DFT results

Crystal  Case  Theory  Remark  Result
an isolated pair of neutral Ar and Nb atoms  lowest electronic state found, relative to the separate atoms  scalar-relativistic Hartree-Fock  not checked against measurements  interaction energy (0.25 Å apart) 8006.7 eV; interaction energy (0.3 Å apart) 5276.4 eV; interaction energy (0.35 Å apart) 3687.2 eV; interaction energy (0.4 Å apart) 2588.8 eV; interaction energy (0.45 Å apart) 1842.4 eV; interaction energy (0.5 Å apart) 1353.0 eV
Xe + Xe system (two neutral atoms in free space)  lowest-energy state found, with respect to the isolated atoms  scalar-relativistic MP2  the same calculation in r2SCAN missed its lab check on noble gases' repulsion below 80 eV  interaction energy (2.4 Å apart) 5.809 eV; interaction energy (2.6 Å apart) 3.267 eV; interaction energy (2.8 Å apart) 1.791 eV; interaction energy (3 Å apart) 0.949 eV; interaction energy (3.25 Å apart) 0.401 eV; interaction energy (3.5 Å apart) 0.147 eV
isolated Ti⁰–Sb⁰ atom pair  lowest-energy state found, with respect to the isolated atoms  scalar-relativistic r2SCAN  not checked against measurements; r2SCAN's free Ti atom has a configuration that isn't the lowest in CCSD(T)  interaction energy (1 Å apart) 167.3 eV; interaction energy (1.1 Å apart) 112.7 eV; interaction energy (1.2 Å apart) 74.79 eV; interaction energy (1.3 Å apart) 49.31 eV; interaction energy (1.4 Å apart) 32.68 eV; interaction energy (1.5 Å apart) 21.62 eV
isolated Ne⁰–Cd⁰ atom pair  lowest-energy state found, with respect to the isolated atoms  scalar-relativistic MP2  not checked against measurements  interaction energy (0.5 Å apart) 956.3 eV; interaction energy (0.6 Å apart) 538.7 eV; interaction energy (0.7 Å apart) 321.8 eV; interaction energy (0.8 Å apart) 201.4 eV; interaction energy (0.9 Å apart) 130.7 eV; interaction energy (1 Å apart) 86.29 eV
isolated H⁰–I⁰ atom pair  lowest-energy state found, with respect to the isolated atoms  scalar-relativistic CCSD(T)  not checked against measurements  interaction energy (0.05 Å apart) 9857.6 eV; interaction energy (0.07 Å apart) 6150.1 eV; interaction energy (0.1 Å apart) 3567.1 eV; interaction energy (0.125 Å apart) 2468.2 eV; interaction energy (0.15 Å apart) 1804.4 eV; interaction energy (0.2 Å apart) 1079.3 eV
isolated Ne⁰–I⁰ atom pair  lowest-energy state found, with respect to the isolated atoms  scalar-relativistic LDA  not checked against measurements  interaction energy (1.1 Å apart) 56.01 eV; interaction energy (1.2 Å apart) 36.02 eV; interaction energy (1.3 Å apart) 23.73 eV; interaction energy (1.4 Å apart) 16.00 eV; interaction energy (1.5 Å apart) 10.99 eV; interaction energy (1.6 Å apart) 7.613 eV
an isolated pair of neutral Na and Y atoms  lowest electronic state found, relative to the separate atoms  scalar-relativistic LDA  not checked against measurements  interaction energy (1.1 Å apart) 55.76 eV; interaction energy (1.2 Å apart) 38.74 eV; interaction energy (1.3 Å apart) 26.96 eV; interaction energy (1.4 Å apart) 18.84 eV; interaction energy (1.5 Å apart) 12.99 eV; interaction energy (1.6 Å apart) 8.906 eV
isolated S⁰–Zr⁰ atom pair  lowest-energy state found, with respect to the isolated atoms  scalar-relativistic LDA  not checked against measurements  interaction energy (1.1 Å apart) 71.03 eV; interaction energy (1.2 Å apart) 44.65 eV; interaction energy (1.3 Å apart) 27.76 eV; interaction energy (1.4 Å apart) 15.81 eV; interaction energy (1.5 Å apart) 7.348 eV; interaction energy (1.6 Å apart) 1.651 eV